{"formula": "abstraction Al(C2H5)3(g) + F(g) → Al(CH3CH)(C2H5)2(g) + HF(g)", "xc": "PBE0-D3(BJ)//ωB97X-D3(BJ)", "reaction enthalpy at 298 K [kJ/mol]": -176.2}
{"formula": "gas-phase protolysis Sc(acac)3 + CH3OH → Sc(CH3O)(acac)2 + Hacac", "case": "Hacac: acetylacetone (enol), acac: acetylacetonate", "xc": "ωB97M-V//ωB97X-D3(BJ)", "remark": "this method missed its lab check on transition metals' reaction enthalpies", "reaction enthalpy at 298 K [kJ/mol]": 76.8, "Gibbs energy of reaction at 100 °C and 1 bar [kJ/mol]": 63.8, "Gibbs energy of reaction at 200 °C and 1 bar [kJ/mol]": 60.8, "Gibbs energy of reaction at 300 °C and 1 bar [kJ/mol]": 58.0, "Gibbs energy of reaction at 400 °C and 1 bar [kJ/mol]": 55.4}
{"formula": "gas-phase protolysis Ta((CH3)3CN)(N(CH3)2)3 + (CH3)3CNH2 → Ta((CH3)3CNH)((CH3)3CN)(N(CH3)2)2 + HN(CH3)2", "xc": "PW6B95-D3(BJ)//ωB97X-D3(BJ)", "remark": "the same calculation in ωB97M-V missed its lab check on transition metals' reaction enthalpies", "reaction enthalpy at 298 K [kJ/mol]": -2.8}
{"formula": "gas-phase reaction GaH2F + H2 → GaH3 + HF", "xc": "r²SCAN-D4//ωB97X-D3(BJ)", "reaction enthalpy at 298 K [kJ/mol]": 99.1}
{"formula": "gas-phase reaction Ti(OH)3I + H2O → Ti(OH)4 + HI", "xc": "r²SCAN-D4//ωB97X-D3(BJ)", "remark": "the same calculation in ωB97M-V missed its lab check on transition metals' reaction enthalpies", "reaction enthalpy at 298 K [kJ/mol]": 22.5}
{"formula": "protolytic cleavage of a ligand from HfI4 by (CH3)2NNH2 yielding Hf(CH3N(CH3)NH)I3 and HI in the gas phase", "xc": "PBE0-D3(BJ)//ωB97X-D3(BJ)", "remark": "the same calculation in ωB97M-V missed its lab check on transition metals' reaction enthalpies", "reaction enthalpy at 298 K [kJ/mol]": -1.4}
{"formula": "ligand-exchange pathway from HfF4 + In(CH3)3 to Hf(CH3)F3 + In(CH3)2F in the gas phase", "xc": "PBE0-D3(BJ)//ωB97X-D3(BJ)", "remark": "not checked against measurements", "reaction enthalpy at 298 K [kJ/mol]": 91.0}
{"formula": "formation of Ti(CH2)Cl3 and NH3 from Ti(CH3)Cl3 and NH2 via gas-phase abstraction", "xc": "r²SCAN-D4//ωB97X-D3(BJ)", "remark": "the same calculation in ωB97M-V missed its lab check on transition metals' reaction enthalpies", "reaction enthalpy at 298 K [kJ/mol]": -32.1}
{"formula": "the gas-phase ligand exchange PtH2(MeCp)(CH3) + AlH3 → PtH3(MeCp) + AlH2(CH3)", "xc": "ωB97M-V//ωB97X-D3(BJ)", "remark": "not checked against measurements", "reaction enthalpy at 298 K [kJ/mol]": -69.6, "Gibbs energy of reaction at 100 °C and 1 bar [kJ/mol]": -80.6, "Gibbs energy of reaction at 200 °C and 1 bar [kJ/mol]": -83.6, "Gibbs energy of reaction at 300 °C and 1 bar [kJ/mol]": -86.6, "Gibbs energy of reaction at 400 °C and 1 bar [kJ/mol]": -89.6}
{"formula": "ligand-exchange pathway from Ni(C2H5)Cl + Zn(C2H5)2 to Ni(C2H5)2 + Zn(C2H5)Cl in the gas phase", "xc": "PBE0-D3(BJ)//ωB97X-D3(BJ)", "remark": "not checked against measurements", "reaction enthalpy at 298 K [kJ/mol]": -39.3}
{"formula": "gas-phase activation of SiH2Cl2 by Rh(Me-amd)(CO)2 to give the oxidative addition product RhH(Me-amd)(SiHCl2)(CO)2", "case": "Me-amd: N,N'-dimethylacetamidinate", "xc": "PBE0-D3(BJ)//ωB97X-D3(BJ)", "remark": "the same calculation in ωB97M-V missed its lab check on transition metals' reaction enthalpies", "reaction enthalpy at 298 K [kJ/mol]": -36.4}
{"formula": "the gas-phase protolysis HfI4 + CH3CH2OH → Hf(CH3CH2O)I3 + HI", "xc": "r²SCAN-D4//ωB97X-D3(BJ)", "remark": "the same calculation in ωB97M-V missed its lab check on transition metals' reaction enthalpies", "reaction enthalpy at 298 K [kJ/mol]": -29.4}
{"formula": "formation of Zn(C2H4)(C2H5) and NH3 from Zn(C2H5)2 and NH2 via gas-phase abstraction", "xc": "ωB97M-V//ωB97X-D3(BJ)", "reaction enthalpy at 298 K [kJ/mol]": -58.3, "Gibbs energy of reaction at 100 °C and 1 bar [kJ/mol]": -58.5, "Gibbs energy of reaction at 200 °C and 1 bar [kJ/mol]": -58.7, "Gibbs energy of reaction at 300 °C and 1 bar [kJ/mol]": -59.0, "Gibbs energy of reaction at 400 °C and 1 bar [kJ/mol]": -59.4}
{"formula": "gas-phase protolysis Pt(CH3)2(cod) + (CH3)2NNH2 → Pt(CH3N(CH3)NH)(CH3)(cod) + CH4", "case": "cod: 1,5-cyclooctadiene", "xc": "PBE0-D3(BJ)//ωB97X-D3(BJ)", "remark": "the same calculation in ωB97M-V missed its lab check on transition metals' reaction enthalpies", "reaction enthalpy at 298 K [kJ/mol]": -41.3}
{"formula": "the gas-phase protolysis Sn(CH3O)Cl3 + CH3OH → Sn(CH3O)2Cl2 + HCl", "xc": "PBE0-D3(BJ)//ωB97X-D3(BJ)", "reaction enthalpy at 298 K [kJ/mol]": 57.7}
{"formula": "gas-phase reaction MoF5 + CH3OH → Mo(CH3O)F4 + HF", "xc": "CCSD(T)//ωB97X-D3(BJ)", "remark": "the same calculation in ωB97M-V missed its lab check on transition metals' reaction enthalpies", "reaction enthalpy at 298 K [kJ/mol]": -41.1}
{"formula": "gas-phase activation of HI by Rh(Me-amd)(CO)2 to give the oxidative addition product RhH(Me-amd)I(CO)2", "case": "Me-amd: N,N'-dimethylacetamidinate", "xc": "ωB97M-V//ωB97X-D3(BJ)", "remark": "this method missed its lab check on transition metals' reaction enthalpies; the path may end in a higher isomer of the product", "reaction enthalpy at 298 K [kJ/mol]": -61.9, "Gibbs energy of reaction at 100 °C and 1 bar [kJ/mol]": -1.2, "Gibbs energy of reaction at 200 °C and 1 bar [kJ/mol]": 15.3, "Gibbs energy of reaction at 300 °C and 1 bar [kJ/mol]": 31.7, "Gibbs energy of reaction at 400 °C and 1 bar [kJ/mol]": 48.0}
{"formula": "gas-phase reaction VOCl3 + HN(CH3)2 → VO(N(CH3)2)Cl2 + HCl", "xc": "PW6B95-D3(BJ)//ωB97X-D3(BJ)", "remark": "the same calculation in ωB97M-V missed its lab check on transition metals' reaction enthalpies", "reaction enthalpy at 298 K [kJ/mol]": -18.0}
{"formula": "the gas-phase silylation Mo(CH2CHCH2)4 + Si2H6 → Mo(CH2CHCH2)3(SiH3) + SiH3CH2CHCH2", "xc": "ωB97M-V//ωB97X-D3(BJ)", "remark": "not checked against measurements", "reaction enthalpy at 298 K [kJ/mol]": -1.9, "Gibbs energy of reaction at 100 °C and 1 bar [kJ/mol]": -24.7, "Gibbs energy of reaction at 200 °C and 1 bar [kJ/mol]": -29.9, "Gibbs energy of reaction at 300 °C and 1 bar [kJ/mol]": -34.8, "Gibbs energy of reaction at 400 °C and 1 bar [kJ/mol]": -39.5}
{"formula": "gas-phase reaction of Zr(N(CH3)2)4 with HI to form Zr(N(CH3)2)3I and HN(CH3)2", "xc": "ωB97M-V//ωB97X-D3(BJ)", "remark": "this method missed its lab check on transition metals' reaction enthalpies", "reaction enthalpy at 298 K [kJ/mol]": -115.6, "Gibbs energy of reaction at 100 °C and 1 bar [kJ/mol]": -119.3, "Gibbs energy of reaction at 200 °C and 1 bar [kJ/mol]": -120.9, "Gibbs energy of reaction at 300 °C and 1 bar [kJ/mol]": -122.4, "Gibbs energy of reaction at 400 °C and 1 bar [kJ/mol]": -123.9}
{"formula": "gas-phase reaction between Ir(hfac)(CO)2 and Al(CH3)3 that forms Ir(CH3)(CO)2 and Al(hfac)(CH3)2", "case": "hfac: hexafluoroacetylacetonate", "xc": "r²SCAN-D4//ωB97X-D3(BJ)", "remark": "not checked against measurements", "reaction enthalpy at 298 K [kJ/mol]": -18.3}
{"formula": "ligand-exchange pathway from RuF5 + SiCl4 to RuClF4 + SiCl3F in the gas phase", "xc": "r²SCAN-D4//ωB97X-D3(BJ)", "remark": "not checked against measurements", "reaction enthalpy at 298 K [kJ/mol]": -111.2}
{"formula": "the gas-phase silylation VOCl3 + Si2Cl6 → VO(SiCl3)Cl2 + SiCl4", "xc": "PW6B95-D3(BJ)//ωB97X-D3(BJ)", "remark": "not checked against measurements; a species has a lower, rearranged form", "reaction enthalpy at 298 K [kJ/mol]": 14.5}
{"formula": "gas-phase abstraction Co(Me-amd)2 + OH → Co(CH3NC(CH2)NCH3)(Me-amd) + H2O", "case": "Me-amd: N,N'-dimethylacetamidinate", "xc": "PW6B95-D3(BJ)//ωB97X-D3(BJ)", "remark": "the same calculation in ωB97M-V missed its lab check on transition metals' reaction enthalpies; a ground state's spin is unsure", "reaction enthalpy at 298 K [kJ/mol]": -82.3}